Simulation summary

Nb3Rh (Pm-3n) by TPSS (remark: doubtful: it includes the strain energy of another functional's geometry) -> formation energy -0.27 eV/atom
FeNiI4 (#12) by vdW-DF-cx (remark: doubtful: it includes the strain energy of another functional's geometry) -> formation energy -0.48 eV/atom
ordered TiSe1.5Te0.5 (#164) by rSCAN (remark: doubtful: it includes the strain energy of another functional's geometry) -> formation energy -1.13 eV/atom
HfO2 (#60) by revPBE -> formation energy -3.39 eV/atom; vs lab value: HfO2 (phase not stated): formation enthalpy = -273.6 kcal/mol (298.15 K, combustion calorimetry)
GaB3N3P (#25) by MACE-MPA-0+D3(BJ) (machine-learned potential) -> formation energy -0.39 eV/atom
ordered Mg0.375Cd0.125Zn0.5O (#6) by PBE -> formation energy -1.83 eV/atom
AgAlMn2O6 (P4/mmm) by PBE -> formation energy -1.13 eV/atom
Li3MnNi2O6 (#12) by PBE+U -> formation energy -1.79 eV/atom